Calculated properties

We ran DFT-r2SCAN on Y12Fe2Cu2Ag3 in Immm (remark: the magnetic order is undecided) and found that its largest atom-resolved magnetic moment is 2.08 Bohr magnetons, its saturation magnetic polarisation J$_{s}$ is 0.00 T, its absolute spin polarisation at the Fermi level is 0.0 % and its min(E$_{non}$-FM) − E$_{FM}$ is -1.7 meV per magnetic atom. When MnSb$_{2}$S$_{4}$ in Ibam, orthorhombic is calculated with r2SCAN+rVV10, the largest atom-resolved magnetic moment is 4.15 Bohr magnetons, the saturation magnetic polarisation J$_{s}$ is 0.00 T and the min(E$_{non}$-FM) − E$_{FM}$ is -80 meV per magnetic atom. We ran DFT-r2SCAN on NiCo$_{2}$ in C2/c, monoclinic and found that its largest atom-resolved magnetic moment is 1.98 Bohr magnetons, its saturation magnetic polarisation J$_{s}$ is 1.60 T, its absolute spin polarisation at the Fermi level is 66 % and its min(E$_{non}$-FM) − E$_{FM}$ is 129 meV per magnetic atom. We ran DFT-r2SCAN on ordered CoI$_{0.5}$Br$_{1.5}$ in P222$_{1}$, orthorhombic and found that its largest atom-resolved magnetic moment is 2.46 Bohr magnetons, its saturation magnetic polarisation J$_{s}$ is 0.00 T and its min(E$_{non}$-FM) − E$_{FM}$ is -39 meV per magnetic atom.